DFT results

1. orthorhombic Bi₂Se₂S [No. 62]: HSE06 theoretical band gap 1.3 eV